DFT results

HSE06 (relaxed in HSE06) predicts that H_i in amorphous InGaZnO₄ generated with a cooling rate of 270 K/ps (realization no. 1 of the 168-atom cell, electron chemical potential at the CBM, atomic reference ½H₂) (remark: a learned potential made the glass; the activation energy is too high, to judge by measurements) has a lowest formation energy plus long-range migration barrier (charge +1) of 0.53 eV.